{"compound": "ordered Cd₀.₅Zn₀.₅Se", "space_group": "R3m", "method": "optB86b-vdW", "energy of formation [eV/atom]": -0.60}
{"compound": "Mg₅Ni₂Ge", "space_group": "I4/mcm", "method": "r²SCAN", "energy of formation [eV/atom]": -0.14}
{"compound": "ZrSiS", "space_group": "P4/nmm", "system": "wavelength: 827, thickness: 10", "method": "r²SCAN", "least plasma energy over polarisations [eV]": 1.07, "ratio of the second-greatest to the greatest of the three principal plasma energies": 1, "reflectance at 827 nm [%]": 45, "plasmonic quality −ε1/ε2 at 827 nm": 0.00, "lightness L*": 73, "redness a*": -1}
{"compound": "Zr₄CN₃", "space_group": "Pm3̄m", "method": "isotropic Eliashberg theory in PBEsol", "superconducting temperature by isotropic Eliashberg theory [K]": 3.7}
{"compound": "loellingite FeAs₂", "system": "temperature: 300", "method": "Boltzmann equation in PET-MAD (on a structure that the potential relaxed and DFT didn't)", "mean lattice thermal conductivity at 300 K by the Boltzmann equation in a learned potential [W/(m K)]": 35.60, "lattice thermal conductivity in its best direction at 300 K by the Boltzmann equation in a learned potential [W/(m K)]": 39.20, "lattice thermal conductivity in its worst direction at 300 K by the Boltzmann equation in a learned potential [W/(m K)]": 32.3, "ratio of the best direction's lattice thermal conductivity to the worst's at 300 K by the Boltzmann equation in a learned potential": 1.21, "mean lattice thermal conductivity with one isotope of each element at 300 K by the Boltzmann equation in a learned potential [W/(m K)]": 35.80, "mean width of the phonons, as a share of their frequency, at 300 K by the Boltzmann equation in a learned potential [%]": 0.3}
{"compound": "RuBe2", "space_group": "I4/mmm", "method": "r²SCAN", "volume [Å³/atom]": 10.0}
{"compound": "CsAuS₂", "space_group": "P4/mbm", "method": "r²SCAN", "volume [Å³/atom]": 29.6}
{"compound": "Mg(OH)Cl", "space_group": "R3m", "method": "DFT-LDA", "depth of absorption at 30.4 nm by TDDFT [nm]": 52.5, "depth of absorption at 58.4 nm by TDDFT [nm]": 12.2, "reflectance at 30.4 nm by TDDFT [%]": 0.29, "reflectance at 58.4 nm by TDDFT [%]": 8.1, "depth of absorption at 30.4 nm over that at 58.4 nm": 4.3}